Computed values

According to r2SCAN + Landauer transport, C_i at the asymmetric 70° GB (10 -6 -4 1)/(8 -6 -2 -9), hcp Ru (site at rank 19 of 94 in descending stability according to a machine-learned interatomic potential, solute atoms per area 0.99 nm⁻²) (remark: this method missed its lab check on pure metals' clean boundaries) has an additional specific resistance due to the solute of 0.078 fΩ m², a RA product of 0.838 fΩ m², a mean reflection coefficient for electrons arriving from the (10 -6 -4 1) grain of 54.2 %, a mean reflection coefficient for electrons arriving from the (8 -6 -2 -9) grain of 59.7 % and a Landauer conductance per unit cross-sectional area of 0.6794 ×10¹⁵ S/m².
At the r2SCAN + Landauer transport level, Sn-decorated Σ3 (111)[1-10] STGB of BCC Mo (on Mo sites, solute coverage 5.82 atoms/nm²) (remark: this method missed its lab check on pure metals' clean boundaries; may not be converged) shows an additional specific resistance due to the solute of 1.14 fΩ m², a RA product of 1.93 fΩ m², a mean electron reflection probability of 70.0 % and a Landauer conductance per unit cross-sectional area of 0.3630 ×10¹⁵ S/m².
At the LAK + Landauer transport level, interstitial N at the Σ3 (111)[1-10] symmetric tilt grain boundary in CsCl-type NiAl (GB solute coverage = 3.52 atoms nm⁻²) (remark: the same calculation in r2SCAN missed its lab check on pure metals' clean boundaries; may not be converged) shows an additional specific resistance due to the solute of 0.168 fΩ m², a RA product of 0.886 fΩ m², a mean electron reflection probability of 48.8 % and a Landauer conductance per unit cross-sectional area of 0.5514 ×10¹⁵ S/m².
According to LAK + Landauer transport, interstitial O at the asymmetric 31° grain boundary (-5 -3 4)/(-3 2 1) in θ-CuAl2 (site ranked 63 of 88 from the most stable by a learned potential, 0.91 solute atoms per nm²) (remark: the same calculation in r2SCAN missed its lab check on pure metals' clean boundaries) has an additional specific resistance due to the solute of 0.116 fΩ m², a RA product of 1.15 fΩ m², a mean reflection coefficient for electrons arriving from the (-5 -3 4) grain of 52.4 %, a mean reflection coefficient for electrons arriving from the (-3 2 1) grain of 50.9 % and a Landauer conductance per unit cross-sectional area of 0.4492 ×10¹⁵ S/m².
According to LAK + Landauer transport, interstitial F at the Σ7 (321)[-111] symmetric tilt grain boundary in CsCl-type RuAl (GB solute coverage = 1.0 atoms nm⁻²) (remark: the same calculation in r2SCAN missed its lab check on pure metals' clean boundaries; may not be converged) has an additional specific resistance due to the solute of -0.080 fΩ m², a RA product of 1.10 fΩ m², a mean electron reflection probability of 60.0 % and a Landauer conductance per unit cross-sectional area of 0.5451 ×10¹⁵ S/m².
At the LAK + Landauer transport level, Si substituting for Mo at the asymmetric 60° grain boundary (-9 3 4)/(-5 -1 20) in C11b MoSi2 (lowest-energy configuration found, 3.32 antisites/nm²) (remark: the same calculation in r2SCAN missed its lab check on pure metals' clean boundaries; includes any change in the boundary's own structure; a lower structure may exist; sensitive to the cell, as the crystal has few channels; may not be converged) shows an additional specific resistance due to the solute of 11.2 fΩ m².
At the r2SCAN + Landauer transport level, O at the Σ27 (115)[1-10] symmetric tilt grain boundary in fcc Cu (interstitially segregated, 1.0 solute atoms per square nanometre) (remark: this method missed its lab check on pure metals' clean boundaries; may depend on the cell's size; may not be converged; the boundary changed form in its last relaxation) shows an additional specific resistance due to the solute of 0.113 fΩ m², a RA product of 0.235 fΩ m², a mean electron reflection probability of 21.0 % and a Landauer conductance per unit cross-sectional area of 0.8930 ×10¹⁵ S/m².
At the LAK + Landauer transport level, Si-for-Ni substitution at the (101) twin boundary of MnP-structure NiSi (GB solute coverage = 1.98 atoms nm⁻²) (remark: the same calculation in r2SCAN missed its lab check on pure metals' clean boundaries; a lower structure may exist; may not be converged) shows an additional specific resistance due to the solute of -0.34 fΩ m², a RA product of 1.42 fΩ m², a mean electron reflection probability of 46.7 % and a Landauer conductance per unit cross-sectional area of 0.3297 ×10¹⁵ S/m².
At the LAK + Landauer transport level, Cl substituting for Si at the Σ9 (221)[1-10] symmetric tilt grain boundary in fluorite CoSi2 (GB solute coverage = 0.79 atoms nm⁻²) (remark: the same calculation in r2SCAN missed its lab check on pure metals' clean boundaries; may not be converged) shows an additional specific resistance due to the solute of -0.040 fΩ m², a RA product of 2.02 fΩ m², a mean electron reflection probability of 61.9 % and a Landauer conductance per unit cross-sectional area of 0.3068 ×10¹⁵ S/m².
At the PBEsol + Landauer transport level, substitutional Ta on Al sites at the Σ5 (210)[001] STGB in L1₂ Al₃Sc (GB solute coverage = 2.68 atoms nm⁻²) (remark: the same calculation in r2SCAN missed its lab check on pure metals' clean boundaries; may not be converged) shows an additional specific resistance due to the solute of 1.17 fΩ m², a RA product of 2.65 fΩ m², a mean electron reflection probability of 60.6 % and a Landauer conductance per unit cross-sectional area of 0.2282 ×10¹⁵ S/m².
At the r2SCAN + Landauer transport level, Mg segregated to the Σ11 (113)[1-10] symmetric tilt GB in face-centred cubic Ir (on Ir sites, solute coverage 8.16 atoms/nm²) (remark: this method missed its lab check on pure metals' clean boundaries; may not be converged) shows an additional specific resistance due to the solute of 0.655 fΩ m², a RA product of 0.939 fΩ m², a mean electron reflection probability of 65.7 % and a Landauer conductance per unit cross-sectional area of 0.6991 ×10¹⁵ S/m².
At the LAK + Landauer transport level, a (011) twin boundary containing interstitial F atoms in TiSi₂ (Strukturbericht C54) (0.88 solutes/nm², a < b < c setting) (remark: the same calculation in r2SCAN missed its lab check on pure metals' clean boundaries; may not be converged) shows an additional specific resistance due to the solute of 0.268 fΩ m², a RA product of 1.08 fΩ m², a mean electron reflection probability of 39.9 % and a Landauer conductance per unit cross-sectional area of 0.3699 ×10¹⁵ S/m².
At the LAK + Landauer transport level, O interstitial at the asymmetric Σ27 (1 -4 1)/(-11 -4 5) grain boundary in bcc W (θ = 35.4°) (site at rank 2 of 88 in descending stability according to a machine-learned interatomic potential, solute atoms per area 0.78 nm⁻²) (remark: the same calculation in r2SCAN missed its lab check on pure metals' clean boundaries; the solute changed the boundary's structure) shows an additional specific resistance due to the solute of 0.212 fΩ m², a RA product of 1.87 fΩ m², a mean reflection coefficient for electrons arriving from the (1 -4 1) grain of 59.1 %, a mean reflection coefficient for electrons arriving from the (-11 -4 5) grain of 57.5 % and a Landauer conductance per unit cross-sectional area of 0.3122 ×10¹⁵ S/m².
At the r2SCAN + Landauer transport level, the fluorine-containing Σ = 3 (112)[1-10] symmetrical tilt boundary in face-centred cubic Rh (on Rh sites, solute coverage 2.83 atoms/nm²) (remark: this method missed its lab check on pure metals' clean boundaries; may not be converged) shows an additional specific resistance due to the solute of 0.118 fΩ m², a RA product of 0.486 fΩ m², a mean electron reflection probability of 52.9 % and a Landauer conductance per unit cross-sectional area of 1.089 ×10¹⁵ S/m².